Simulation summary

Ti(CH3)2Cp2 adsorbed on Si-terminated C54-TiSi2(111) precovered with 5.5 I per nm², 1.82 nm² cell
functional: rev-vdW-DF2
remark: the surface itself rearranges
longest Ti-C bond length within the adsorbate: 2.44 Å
longest C-C bond length within the adsorbate: 1.43 Å